Calculated properties

vdW-DF-cx run on MnPtCu2 (I4/mmm) (remark: doubtful: it includes the strain energy of another functional's geometry) finished: energy of formation = -0.13 eV per atom
LDA run on In₂Zn₂HgO₆ (R3m) (remark: doubtful: it includes the strain energy of another functional's geometry) finished: energy of formation = -1.40 eV per atom